DFT results

Compound, Symmetry, Case, Theory, Isotropic shear modulus μ (Hill approximation) [GPa], Young's modulus E in the Hill approximation [GPa], Elastic stiffness coefficient c11 [GPa], Elastic stiffness coefficient c12 [GPa], Elastic stiffness coefficient c13 [GPa], Elastic stiffness coefficient c33 [GPa]
SrCuGa, P6_3/mmc, -, PET-OMAD-S (machine-learned potential), 15.07, 40.36, 84.74, 59.22, 32.44, 33.45
HfZrIr2Co2Cd2, P-4m2, with the lattice vectors of HfZrIr2Co2In2, MACE-MPA-0 (machine-learned potential), 46.90, 128.0, 249.4, 74.24, 146.4, 180.0